Formula	Symmetry	Functional	Result
Cu₂CdGeSe₄ (copper cadmium germanium selenide)	Pmn2₁, No. 31	r2SCAN+rVV10	formation energy -0.40 eV per atom
Nd3HoO6	R-3	HSE06	density 6.98 g/cm³; energy above competing phases -3 meV/atom
(103)-oriented MgGa₂SnAs₄ surface	I4̄2m, No. 121	r²SCAN	surface energy 0.70 J/m²
RuSe2	Pnnm	r²SCAN	magnetic moment 0.00 μB per atom